[DFT-PBEsol] Au5Ag (Amm2, No. 38), neutral O_i center, 36-atom cell, Ag-rich growth conditions: defect formation enthalpy ΔHf = 1.32 eV